First-principles data

CaMg2NP (P4/mmm, #123) by MN15 -> absorption edge at α = 10 μm⁻¹ 3.258 eV, R(589 nm) 21.37 %, index of refraction at 589 nm 2.720, imaginary part of the refractive index at 589 nm 0.000, index of refraction at 193 nm 2.970, imaginary part of the refractive index at 193 nm 1.963
PbAg2Se2 (I4/mmm, #139) by r2SCAN meta-GGA -> absorption edge at α = 10 μm⁻¹ 1.191 eV, R(589 nm) 42.57 %, index of refraction at 589 nm 3.769, imaginary part of the refractive index at 589 nm 1.873, index of refraction at 193 nm 1.726, imaginary part of the refractive index at 193 nm 1.572
KO (P42/mnm, #136) by GGA-PBEsol -> absorption edge at α = 10 μm⁻¹ 5.197 eV, R(589 nm) 7.692 %, index of refraction at 589 nm 1.757, imaginary part of the refractive index at 589 nm 0.110, index of refraction at 193 nm 1.681, imaginary part of the refractive index at 193 nm 0.275